DFT results

Crystal	Space group	Functional	Remark	Compression modulus [GPa]	experiment
orthorhombic BaPtInSn₂	#44	DFT-HSE06	-	64	-
GePdNi2Si2	P4mm	MACE-MPA-0 (machine-learned potential)	-	130	-
SrSbH	R3m	PET-OMat-S (machine-learned potential)	-	27	-
orthorhombic HfZr₂Ti₃Nb₃Ga₃	#35	PET-OMAD-S (machine-learned potential)	-	115	-
FeAu7	Fm-3m	MACE-MPA-0 (machine-learned potential)	not the ground state	124	-
Cu5SnSi	P4/mmm	SevenNet-0 (machine-learned potential)	-	105	-
cubic NaIn₂GaF₆	#225	DFT-PBEsol	-	50	-
tetragonal CuAlSe₂	#84	PET-OMAD-S (machine-learned potential)	-	13	CuAlSe2 (chalcopyrite, I-42d): bulk modulus = 84 GPa
monoclinic GeZrSnO₆	#8	DFT-PBEsol	-	149	-
orthorhombic HfTaNbC₂	#44	DFT-HSE06	-	227	-
tetragonal CaPd₂Zn₂	#139	DFT-HSE06	-	74	-
orthorhombic AgCuIn₂Bi₂	#22	PET-MAD-S 1.6 (machine-learned potential)	-	59	-
cubic Be₂Zn	#227	DFT-HSE06	-	112	-
cubic Mn₂FeSn	#216	PET-OMat-S (machine-learned potential)	-	115	-
cubic Cu₇Ag	#225	EAM (force field)	-	113	-
tetragonal CaCoRuGe₂	#119	PET-OMat-S (machine-learned potential)	-	98	-
monoclinic K₂TlInI₄	#10	DFT-PBEsol	-	15	-
tetragonal SrMg₂SnSi	#107	PET-OMAD-S (machine-learned potential)	-	45	-
tetragonal HfZrCN	#123	DFT (LDA)	-	277	-
cubic Cs₂RbWBr₆	#225	PET-MAD-S 1.6 (machine-learned potential)	-	17	-
cubic RbCs₂As	#225	AM05	-	10	-
rhombohedral BeCd₃STe₃	#160	DFT-PBEsol	-	48	-
SnPb3Te4	Pm-3m	SG4	-	47	-
orthorhombic TaPdSi	#62	DFT-PBEsol	-	224	-